Simulation summary

Calculations on silver aluminum gallium oxide (Ag13Al2Ga11O26) (space group P-1, #2) (dopants on mutually distant sites) with DFT (r2SCAN) yield a pair interaction energy (negative = attractive) of -0.004 eV.

With hybrid DFT (HSE06), we obtain for Sc7WSi16 (space group P-1) (close pair) (remark: doubtful: it includes the strain energy of another functional's geometry) a pair interaction energy (negative = attractive) of -0.054 eV.

Calculations on Cd9Hg6Te2Se13 (space group Cm, #8) (dopants on mutually distant sites) with DFT (r2SCAN) yield a pair interaction energy (negative = attractive) of -0.144 eV.

Calculations on In4Al7GeAs10Sb2 (space group Cm, #8) (dopants on mutually distant sites) with DFT (r2SCAN) (remark: doubtful: the reference from which the result counts may be unsound) yield a pair interaction energy (negative = attractive) of -0.091 eV.

Calculations on Mg7PTe8 (space group P1) (middle pair) with PBEsol+SOC (remark: doubtful: it includes the strain energy of another functional's geometry) yield a pair interaction energy (negative = attractive) of -0.880 eV.

With SevenNet-l3i5 (machine-learned potential), we obtain for intermetallic Ca5LaAg4Ga2 (space group P4/mmm, #123) (dopant pair: middle) a pair interaction energy (negative = attractive) of -0.028 eV.

With PET-MAD-S 1.6 (machine-learned potential), we obtain for Mg2Zn4S5N (space group Cm, #8) (near configuration) a pair interaction energy (negative = attractive) of 0.445 eV.

Calculations on Al5SiAs2Sb4 (space group Cm, #8) (dopants on mutually distant sites) with r2SCAN+rVV10 (remark: doubtful: it includes the strain energy of another functional's geometry) yield a pair interaction energy (negative = attractive) of -0.086 eV.

Calculations on Ca3Ta3WN7Cl (space group Cm, #8) (dopant pair: middle) with DFT (PBEsol) (remark: doubtful: the cells may differ in a second way, such as a distortion that only some of them made, so their differences needn't come from the stated change) yield a pair interaction energy (negative = attractive) of -2.958 eV.

With PET-OMat-S+D3(BJ) (machine-learned potential), we obtain for cadmium bismuth selenide (Cd7BiSe8) (space group Cm, #8) (near configuration) (remark: doubtful: the cell's symmetry or starting geometry may have kept it from a lower structure) a pair interaction energy (negative = attractive) of 0.261 eV.

Calculations on a sheet of Ge9S9AsSe8 (close pair) with DFT (r2SCAN) (remark: doubtful: the cell's symmetry or starting geometry may have kept it from a lower structure) yield a pair interaction energy (negative = attractive) of -1.970 eV.

With HSE12s, we obtain for intermetallic Ti4MoRh11 (space group Amm2, #38) (near configuration) (remark: doubtful: it includes the strain energy of another functional's geometry) a pair interaction energy (negative = attractive) of 0.103 eV.